Crystal  Space group  Case  Method  net magnetization [μB/atom]
F1 Ho1 O1(0001) surface  R-3m  18.8 Å slab  GGA-PBEsol  1.33
Nb1 Sb4 V1(010) surface  Cm  3.6 Å slab  GGA-PBEsol  0.21